| compound | space group | functional | ρ [g/cm³] | energy above the convex hull of competing phases [meV atom⁻¹] |
|---|---|---|---|---|
| MgNiO$_{2}$ (magnesium nickel oxide) | P4/mmm, tetragonal | r2SCAN+U | 5.20 | -5 |